First-principles data

Q: What does PBEsol+U give for PbSnO$_3$ (space group #87)?
A: The effective mass of electrons is 0.51 mₑ.

Q: What does TASK give for Ge4SSeTe2 (space group Pm) (remark: doubtful: the gap is so narrow that the bands may be inverted)?
A: The effective mass of electrons is 0.13 mₑ.

Task: estimate the PBEsol result for WSnS$_4$ (space group #82).
Answer: effective mass of electrons 0.84 mₑ

Task: estimate the PBE+D3(BJ) result for ordered W$_{0.25}$Mo$_{0.75}$SSe (space group #8) (+4.5% uniaxial deformation along [001], cell otherwise fixed).
Answer: effective mass of electrons 0.71 mₑ

Q: What does PBE+D4 give for LiCs2SbI6 (space group Fm-3m, no. 225) (+1.5% biaxial strain parallel to (001))?
A: The effective mass of electrons is 0.33 mₑ.

Q: What does PBEsol give for PbZn2SeTe2 (space group Cm)?
A: The effective mass of electrons is 0.41 mₑ.

Task: estimate the PBEsol result for BaAl2TiO6 (space group R32).
Answer: effective mass of electrons 1.02 mₑ

Q: What does GLLB-SC give for ordered Mg$_{0.75}$Zn$_{0.25}$F$_2$ (space group #47)?
A: The effective mass of electrons is 0.74 mₑ.

Q: What does PBEsol give for In2GaAlO6 (space group R3) (+2.4% biaxial strain in the (0001) plane)?
A: The effective mass of electrons is 0.20 mₑ.

Q: What does LDA give for ordered NaTa$_{0.5}$Nb$_{0.5}$O$_3$ (space group #148) (remark: doubtful)?
A: The effective mass of electrons is 0.46 mₑ.

Experimentally, KCl (Fm-3m) has an electron mass of 0.9 m_e (polaron mass, approximate, cyclotron resonance).
Q: What does PBE+D3(BJ) give for rock-salt KCl (space group Fm-3m)?
A: The effective mass of electrons is 0.45 mₑ.

Q: What does r2SCAN give for ordered Sn$_{0.5}$Ge$_{0.5}$Se$_{0.5}$Te$_{0.5}$ (space group #99)?
A: The effective mass of electrons is 0.21 mₑ.